Calculated properties

single gas-phase pair of neutral Sn and Ir atoms, lowest electronic state found, head-on collision, vs. center-of-mass energy by scalar-relativistic PBE0 (remark: not checked against measurements) -> distance of closest approach (at 1000 eV) 0.752 Å, distance of closest approach (at 3000 eV) 0.554 Å